Simulation summary

Within DFT (r2SCAN), Re₂Si (space group Fddd, orthorhombic) is found to have a calculated density of 16.29 g/cm³, a formation energy ΔEcp relative to the most competing phases of 167 meV per atom, an energy of cohesion of 6.67 eV per atom and a Fermi-level density of states of 0.73 per eV per atom. Within r2SCAN+U, Ni₄O₈Zn (space group R3̄m, rhombohedral) is found to have a calculated density of 5.20 g/cm³ and a formation energy ΔEcp relative to the most competing phases of 89 meV per atom. Within r2SCAN+rVV10, CoAl2Se4 (space group I-4) is found to have a calculated density of 4.32 g/cm³, a formation energy ΔEcp relative to the most competing phases of -3 meV per atom and an energy of cohesion of 4.13 eV per atom. Li₃O (space group P3̄m1, trigonal) was studied in DFT (r2SCAN), where its calculated density equals 1.31 g/cm³, its formation energy ΔEcp relative to the most competing phases equals 15 meV per atom, its energy of cohesion equals 3.36 eV per atom and its Fermi-level density of states equals 0.12 per eV per atom.